Computed values

- MgInGaTe₄ (I-4): r2SCAN+rVV10 formation energy -0.59 eV atom⁻¹
- Bi₄TeS₅ (P2₁/m): r2SCAN+rVV10 formation energy -0.39 eV atom⁻¹
- Mg₃PdCu (Cmcm): PBEsol formation energy -0.32 eV atom⁻¹
- Sm2GaTe (R-3m): r2SCAN formation energy -1.15 eV atom⁻¹
- CaGeN (P4/nmm): r2SCAN formation energy -0.78 eV atom⁻¹
- Bi3InSe6 (R3m): vdW-DF-cx formation energy -0.41 eV atom⁻¹
- GdMg₂Co (Cmcm): r2SCAN formation energy -0.01 eV atom⁻¹
- Pt₉Ag₁₇Al (R3m): r2SCAN formation energy -0.09 eV atom⁻¹
- Mo₃I₈ (P-3m1): r2SCAN+rVV10 formation energy -0.24 eV atom⁻¹
- CuMnZrS₄ (Imma): r2SCAN formation energy -1.17 eV atom⁻¹
- Ca2Pd3Au4 (Fmmm): r2SCAN formation energy -0.62 eV atom⁻¹
- FeCo2 (P4/mmm): r2SCAN formation energy -0.14 eV atom⁻¹
- Li₁₆Mn₇SiTe₈O₄₈ (R3): r2SCAN+U formation energy -1.79 eV atom⁻¹
- HfIrZn (Pnma): r2SCAN formation energy -0.74 eV atom⁻¹
- MgBi2 (C2/m): r2SCAN+rVV10 formation energy -0.05 eV atom⁻¹
- CeThCN (R3m): r2SCAN formation energy -1.03 eV atom⁻¹
- LiCrTiO₄ (lithium chromium titanate) (P4₃22): r2SCAN formation energy -2.83 eV atom⁻¹
- NaC5H2O5N3·2H2O (P21/m): HSE06 formation energy -0.49 eV atom⁻¹
- Ti₇TaN₈ (Fm-3m): PBEsol formation energy -1.83 eV atom⁻¹
- LuB12 (Fm-3m): r2SCAN formation energy -0.26 eV atom⁻¹
- CuAlTeSe (Cc): r2SCAN formation energy -0.57 eV atom⁻¹
- LiTiCoGe (F-43m): PBEsol formation energy -0.59 eV atom⁻¹
- DyPd5Ge (P4/mmm): r2SCAN formation energy -0.78 eV atom⁻¹
- Dy₅Hg₂Bi (I4/mcm): r2SCAN formation energy -0.62 eV atom⁻¹